Computed values

Zn₂PbN (space group P6₃/mmc, no. 194) by r2SCAN => root-mean-square band velocity at E_F 7.48 10⁵ m/s, plasma frequency ω_p along a 6.64 eV, plasma frequency along the b axis 6.64 eV, plasma frequency along the c axis 2.96 eV
CaCu₄P₂ (space group Cmmm, no. 65) by r2SCAN => root-mean-square band velocity at E_F 6.45 10⁵ m/s, plasma frequency ω_p along a 4.84 eV, plasma frequency along the b axis 4.67 eV, plasma frequency along the c axis 4.26 eV
CaZn₂Si₂ (space group I4/mmm, no. 139) by r2SCAN => root-mean-square band velocity at E_F 8.55 10⁵ m/s, ω_p,mid/ω_p,min 1.3
AlS₂ (space group R3m, no. 160) by r2SCAN => root-mean-square band velocity at E_F 5.07 10⁵ m/s, plasma frequency ω_p along a 2.31 eV, plasma frequency along the b axis 2.31 eV, plasma frequency along the c axis 7.00 eV
Cu2Te (space group P63/mmc) by r2SCAN => root-mean-square band velocity at E_F 5.12 10⁵ m/s, plasma frequency ω_p along a 4.13 eV, plasma frequency along the b axis 4.13 eV, plasma frequency along the c axis 5.20 eV
TaMoN2 (space group P-6m2) by r2SCAN => root-mean-square band velocity at E_F 4.98 10⁵ m/s, plasma frequency ω_p along a 5.23 eV, plasma frequency along the b axis 5.23 eV, plasma frequency along the c axis 5.50 eV
NbW₃ (space group R3̄m, no. 166) by r2SCAN => root-mean-square band velocity at E_F 8.64 10⁵ m/s
Tm₁₁S₁₄ (space group C2/m, no. 12) by r2SCAN => root-mean-square band velocity at E_F 4.84 10⁵ m/s, ω_p,mid/ω_p,min 3.4
Ta₄CN₃ (space group Pm3̄m, no. 221) by r2SCAN => root-mean-square band velocity at E_F 9.87 10⁵ m/s, plasma frequency ω_p along a 9.66 eV, plasma frequency along the b axis 9.66 eV, plasma frequency along the c axis 9.66 eV
Ti₄Ir₃ (space group I4/mmm, no. 139) by r2SCAN => root-mean-square band velocity at E_F 3.00 10⁵ m/s, plasma frequency ω_p along a 3.54 eV, plasma frequency along the b axis 3.54 eV, plasma frequency along the c axis 2.62 eV
Pt₂IrSe₄ (space group R3̄m, no. 166) by r2SCAN => root-mean-square band velocity at E_F 5.36 10⁵ m/s, plasma frequency ω_p along a 5.12 eV, plasma frequency along the b axis 5.12 eV, plasma frequency along the c axis 3.23 eV
MoON (space group Pmn2₁, no. 31) by r2SCAN => root-mean-square band velocity at E_F 3.47 10⁵ m/s, plasma frequency ω_p along a 4.20 eV, plasma frequency along the b axis 1.90 eV, plasma frequency along the c axis 3.10 eV
Cu₁₂Al₁₇ (space group I4̄3m, no. 217) by r2SCAN => root-mean-square band velocity at E_F 7.16 10⁵ m/s, plasma frequency ω_p along a 5.46 eV, plasma frequency along the b axis 5.46 eV, plasma frequency along the c axis 5.46 eV
Na₂In₃Ge₃ (space group P6₃cm, no. 185) by r2SCAN => root-mean-square band velocity at E_F 5.32 10⁵ m/s, plasma frequency ω_p along a 2.75 eV, plasma frequency along the b axis 2.75 eV, plasma frequency along the c axis 3.27 eV
BaNb₃S₆ (space group P6̄2m, no. 189) by r2SCAN => root-mean-square band velocity at E_F 3.06 10⁵ m/s, plasma frequency ω_p along a 2.37 eV, plasma frequency along the b axis 2.37 eV, plasma frequency along the c axis 0.45 eV
B2 ZrZn by r2SCAN => root-mean-square band velocity at E_F 4.12 10⁵ m/s, plasma frequency ω_p along a 1.90 eV, plasma frequency along the b axis 1.90 eV, plasma frequency along the c axis 1.90 eV
Ti₄C₃ (space group C2/m, no. 12) by r2SCAN => root-mean-square band velocity at E_F 3.86 10⁵ m/s, plasma frequency ω_p along a 4.38 eV, plasma frequency along the b axis 3.49 eV, plasma frequency along the c axis 2.56 eV
BaNi₂Ge (space group P6₃/mmc, no. 194) by r2SCAN => root-mean-square band velocity at E_F 5.21 10⁵ m/s, ω_p,mid/ω_p,min 5.2
PbSn₂As₂ (space group R3̄m, no. 166) by r2SCAN => root-mean-square band velocity at E_F 8.81 10⁵ m/s, plasma frequency ω_p along a 4.04 eV, plasma frequency along the b axis 4.04 eV, plasma frequency along the c axis 5.02 eV
Au₄Be₂Bi (space group Cmcm, no. 63) by r2SCAN => root-mean-square band velocity at E_F 9.14 10⁵ m/s, plasma frequency ω_p along a 6.41 eV, plasma frequency along the b axis 4.79 eV, plasma frequency along the c axis 6.49 eV
In₂Sn₂Te₃ (space group R3̄m, no. 166) by r2SCAN => root-mean-square band velocity at E_F 4.79 10⁵ m/s, plasma frequency ω_p along a 1.19 eV, plasma frequency along the b axis 1.19 eV, plasma frequency along the c axis 1.14 eV
BaCa2 (space group P-3m1) by r2SCAN => root-mean-square band velocity at E_F 3.25 10⁵ m/s, plasma frequency ω_p along a 2.37 eV, plasma frequency along the b axis 2.37 eV, plasma frequency along the c axis 2.41 eV
ordered Mg₀.₂₅Cd₀.₇₅Au (space group Im3̄m, no. 229) by r2SCAN => root-mean-square band velocity at E_F 14.58 10⁵ m/s
Bi2Te3-type indium(III) telluride by r2SCAN => root-mean-square band velocity at E_F 6.66 10⁵ m/s, plasma frequency ω_p along a 2.48 eV, plasma frequency along the b axis 2.48 eV, plasma frequency along the c axis 3.36 eV
YVGe₃ (space group P6₃/mmc, no. 194) by r2SCAN => root-mean-square band velocity at E_F 1.94 10⁵ m/s, plasma frequency ω_p along a 1.00 eV, plasma frequency along the b axis 1.00 eV, plasma frequency along the c axis 0.62 eV
Tm₁₉S₂₄ (space group C2/m, no. 12) by r2SCAN => root-mean-square band velocity at E_F 5.59 10⁵ m/s, ω_p,mid/ω_p,min 4.4
Ni₅Si₃ (space group Amm2, no. 38) by r2SCAN => root-mean-square band velocity at E_F 4.31 10⁵ m/s, plasma frequency ω_p along a 4.53 eV, plasma frequency along the b axis 3.82 eV, plasma frequency along the c axis 4.64 eV
Ti₂InN (space group R3̄m, no. 166) by r2SCAN => root-mean-square band velocity at E_F 3.21 10⁵ m/s, plasma frequency ω_p along a 3.26 eV, plasma frequency along the b axis 3.26 eV, plasma frequency along the c axis 3.58 eV, ω_p,max/ω_p,min 1.10
LaMgSb2 (space group Pbcm) by r2SCAN => root-mean-square band velocity at E_F 7.82 10⁵ m/s, plasma frequency ω_p along a 0.82 eV, plasma frequency along the b axis 1.29 eV, plasma frequency along the c axis 5.01 eV, r2SCAN plasma frequency anisotropy ω_p,max/ω_p,mid 3.9
AlTa4Te4 (space group Pbam) by r2SCAN => root-mean-square band velocity at E_F 1.97 10⁵ m/s, plasma frequency ω_p along a 0.52 eV, plasma frequency along the b axis 0.71 eV, plasma frequency along the c axis 2.44 eV, r2SCAN plasma frequency anisotropy ω_p,max/ω_p,mid 3.4
Ag₃Hg₂In (space group P2/c, no. 13) by r2SCAN => root-mean-square band velocity at E_F 12.17 10⁵ m/s, plasma frequency ω_p along a 7.26 eV, plasma frequency along the b axis 6.84 eV, plasma frequency along the c axis 7.74 eV
GeAs₄ (space group R3̄m, no. 166) by r2SCAN => root-mean-square band velocity at E_F 14.65 10⁵ m/s, plasma frequency ω_p along a 10.75 eV, plasma frequency along the b axis 10.75 eV, plasma frequency along the c axis 10.96 eV